r2SCAN+rVV10 gives a Pca2_1 Hf$_{0.5}$Zr$_{0.5}$O$_2$(001) ferroelectric capacitor with Si-terminated CoSi$_2$(001) electrodes under short-circuit boundary conditions (8 cation planes thick, ordered alloy, fluorite-type CoSi2 strained to fit the film, abrupt single-domain model, polarization counted from cubic fluorite, with 1/2 F added for each outermost cation at its top interface, polarized away from the top interface, at the interface that the polarization points toward) (remark: not checked against measurements; the electrode is strained by up to 5.1%; an electrode reconstructed) an areal density of contacts from the film's Zr to the electrode's Si of 15.1 per nm², a shortest length of contacts from the film's Zr to the electrode's Si of 2.83 Å and a mean length of contacts from the film's Zr to the electrode's Si of 2.93 Å.
rev-vdW-DF2 gives the reaction cyclo[CCH(O)CHCHCH]* + O* → cyclo[C(O)CCHCHCH]* + OH* on Cu(111) (remark: this method missed its lab check) an activation barrier from the separately adsorbed reactants of 0.58 eV.
HSE06 on r2SCAN geometries gives an O atom (bonded to 4 Ga; 3.52 Å from the defect) at an O vacancy holding one H (charge -1; as H on metal; the missing O was bonded to 3 Ga; nearest metals Ga at 1.7 Å, Ga at 1.7 Å, Ga at 2.0 Å, Ga at 3.3 Å and Ga at 3.3 Å) in Ga$_2$O$_3$ with an amorphous structure (remark: such values missed their lab check; a learned potential made the glass; metals trap two of the electrons) a quadrupole coupling C_Q of ¹⁷O of 1.97 MHz.
PBEsol on HSE06 geometries gives O on P's site next to interstitial H in zinc-blende GaP in F-43m (charge +1, spin 1/2, about Cs symmetry, nucleus: Ga with 4 P at 2.36 Å, 3.74 Å from the atom with the most spin) (remark: this charge is never the stable one) a net spin on the atom (in its Voronoi cell) of 0.019 electrons.
rev-vdW-DF2 predicts that B diffusion along the coincidence interface of Rh(111) with two sheets of graphene (supercell with 13:16 surface unit cells, rotation angle 13.9°, in-plane strains in graphene of -1.6% and -1.6%) (remark: the same calculation in r2SCAN missed its lab check; an idealized interface) has a segregation energy from its most stable site in bulk Rh (negative if bound) of -0.38 eV.
DFT (r2SCAN) predicts that unsaturated Si bond on an Si atom bonded to one Ge, one O and one Si near the interface of HfO$_2$/SiO$_2$ on Si$_{0.75}$Ge$_{0.25}$(001) with the in-plane lattice constant of Si (0.6 Å into the Si0.75Ge0.25 from interface 1, the upper (001) face of Si0.75Ge0.25 against SiO2, total charge +1, reaction: Si-H → H in one of that atom's back bonds) (remark: one path at one site in one model; the end is hardly a minimum; only H's modes are counted, with one too many at the saddle; the same calculation in HSE06 missed its lab check) has a zero-point correction to the forward barrier (with hydrogen) of -0.059 eV, a zero-point correction to the forward barrier (with deuterium) of -0.042 eV, a zero-point correction to the reverse barrier (with hydrogen) of -0.023 eV, a zero-point correction to the reverse barrier (with deuterium) of -0.016 eV, a zero-point correction to the reaction energy (with hydrogen) of -0.036 eV and a zero-point correction to the reaction energy (with deuterium) of -0.026 eV.
DFT (LDA) predicts that perovskite BaZrO$_3$:Sc,Nb (1 Sc_Zr + 1 Nb_Zr per 8 f.u.) (lowest-energy configuration found, zero stress, SG C2/m, pseudocubic a ≤ b ≤ c, single-domain, 0 K, strain held fixed) (remark: the same calculation in r2SCAN+rVV10 missed its lab check) has a mean static permittivity of 57.8, a static permittivity along a of 52.7, a static permittivity along b of 60.3 and a static permittivity along c of 60.3.
LAK on r2SCAN geometries gives an O atom (bonded to 2 In and 1 Ga; 3.94 Å from the defect) at interstitial H (charge +1; as a hydroxyl; nearest metals Ga at 2.3 Å, In at 2.4 Å, In at 2.6 Å, Ga at 2.7 Å and In at 2.9 Å) in indium gallium oxide (amorphous, 1 In per 2 Ga) (remark: such values missed their lab check; a learned potential made the glass) a quadrupole coupling C_Q of ¹⁷O of 5.64 MHz.